a perovskite cell of 8 BaZrO3 units with 4 of its barium atoms replaced by calcium (one quasi-random cell, stress-free) was studied in DFT (PBEsol) (remark: not checked against measurements; the perovskite cell's tilts and polarity may come from its cation order), where its E − 0.5 E(perovskite BaZrO3) − 0.5 E(perovskite CaZrO3) equals 168.5 meV per formula unit.